Simulation summary

Crystal  Symmetry  System  Theory  Theoretical widest gap near the Fermi level [eV]  Theoretical gap between filled and empty levels [eV]
InGa₆As₆Sb  Cm  neutral antisite arsenic on the gallium sublattice (site 6 of 6), 42-atom simulation cell  HSE06  0.373  0.373